DFT results

r2SCAN gives one additional Y atom in an amorphous SiOₓ network with x = 1.5 (total cell charge +2, mean over cells of the lowest-energy site) (remark: this method missed its lab check; the glass is a bond-switching model; charge or spin leaves the guest in some cells) a d_min(Y–X), X = any neighbouring atom of 2.20 angstrom.
r2SCAN gives an extra yttrium atom in amorphous hydrogenated silicon carbide (a-SiC:H) with H content of 42% (total cell charge 0, mean over cells of the lowest-energy site) (remark: this method missed its lab check; the glass is a bond-switching model; charge or spin leaves the guest in some cells) a d_min(Y–X), X = any neighbouring atom of 2.13 angstrom.